| compound | space group | case | functional | remark | result |
|---|---|---|---|---|---|
| SiCl(CH3)3 + OH → SiCl(CH2)(CH3)2 + H2O (abstraction, gas phase) | - | - | r2SCAN-D4//ωB97X-D3(BJ) | the same calculation in ωB97M-V missed its lab check on activation energies | activation enthalpy at 298 K (from separated reactants, doublet path) -25.7 kJ/mol |
| gaseous RuH2 | - | name: ruthenium dihydride | G0W0@ωB97X-D3(BJ)//ωB97X-D3(BJ) | not checked against measurements | binding energy of occupied level 7 (counted from the highest, with levels of like energy grouped) 11.4 eV; binding energy of occupied level 8 (counted from the highest, with levels of like energy grouped) 11.5 eV |
| coherent, periodic (110) multilayer of perovskite-phase SrTiO3 and SrHfO3 | - | layer thicknesses of 3 and 1 cation planes, no external stress, P21 phase, pseudocubic a ≤ b | PBEsol | the same calculation in PBEsol on the r2SCAN+rVV10 structure missed its lab check | optical permittivity along a 5.60; optical permittivity along b 5.66; optical permittivity along c 5.26 |
| V_Ge near the interface of HfO2/SiO2 on Si0.75Ge0.25(001) strained to Si | - | 1.7 Å into the Si0.75Ge0.25 from interface 4, the lower (001) face of Si0.75Ge0.25 against SiO2, at a site bonded to 4 Si, Fermi level at the VBM of Si0.75Ge0.25, against Ge | HISS | one site in one model; the defect moves or rebonds away from this site; its rebonding leaves an atom further out short of a bond; not converged with the cell's size; not checked against measurements | formation energy (charge +2) 2.53 eV |
| beta-Si3N4 (0001) surface, 6.0 NH2/nm² + 6.0 NH/nm² | - | reaction N-SiCl3* + NH2 → N-SiCl2(NH2)* + Cl (ligand's substitution by a radical; following N-H* + SiCl4 → N-SiCl3* + HCl; the grafted Si is bonded to one NH of the surface), surface supercell of 1.50 nm² | RPBE//r2SCAN+rVV10 | not checked against measurements | reaction energy (from the separated reactants to the separated products) 0.11 eV; reaction energy (from the separated reactants to the separated products, at the best site found) 0.05 eV; reaction energy (from the separated reactants to the adsorbed products, before desorption) -1.10 eV; desorption energy of the gaseous product 1.21 eV |
| cubic nickel | Fm-3m | point defect P_i, FM, ground-state site, P–Ni CN = 6, μ_P from PH3 less the released H2 | r2SCAN on rescaled RPBE geometries | not checked against measurements; this functional tends to overestimate metals' moments | solution energy (without zero-point energy) 1.81 eV; solution energy (with zero-point energy from RPBE) 1.65 eV |
| a-In–Ga–Zn–O with cation ratio In:Ga:Zn = 5:1:6 | - | Zn atom (bonded to 4 O; 2.68 Å from the defect) at an O vacancy with one H 2.1 Å away (charge -1; as H on metal; the missing O was bonded to 2 In and 2 Zn; the metals nearest to the vacant site are In at 1.4 Å, Zn at 2.2 Å, Zn at 2.6 Å, Zn at 2.7 Å and In at 2.7 Å) | r2SCAN | not checked against measurements; a learned potential made the glass; the structure isn't a minimum in HSE06; it may ionize in a larger cell; metals trap two of the electrons, and in HSE06 such forms are almost never as stable as charge +1; without the cell's charged background, about 0.2 eV higher per unit of positive charge; with the core hole its sign may differ | initial-state Zn 1s binding-energy shift (relative to its element's mean in the defect-free film) 0.01 eV; initial-state Zn 1s binding-energy shift (relative to the same atom without the defect) 0.16 eV |
| diamond-cubic germanium | Fd-3m | Sb_Ge–Va_Ge complex, at the measured lattice, charge 0, spin 1/2, about Cs symmetry, nucleus: Ge with 3 Ge at 2.45 Å and 1 Sb at 2.66 Å, 6.06 Å from the atom with the most spin | PBEsol on HSE06 geometries | another electronic state than HSE06's | net spin on the atom (in its Voronoi cell) 0.006 electrons |